Calculated properties

When YTeI (Pmmn) is calculated with r²SCAN+rVV10, the density is 4.99 g/cm³, the energy above competing phases is 4 meV/atom and the cohesive energy is 4.42 eV/atom.